InGaZnO4 in the amorphous state, H atom (of a hydroxyl; nearest O at 0.986 and 1.85 Å; its O has Zn at 2.04 Å (which has 5 O), Ga at 2.17 Å (6 O), In at 2.32 Å (6 O)) at interstitial H (charge +1; as a hydroxyl; nearest metals Zn at 2.2 Å, In at 2.6 Å, Ga at 2.7 Å, In at 2.8 Å and Ga at 2.9 Å)
functional: r2SCAN meta-GGA
remark: such values missed their lab check, which had only other elements; a learned potential made the glass
²H quadrupole coupling C_Q (eQV_zz/h): 0.229 MHz
ηQ: 0.08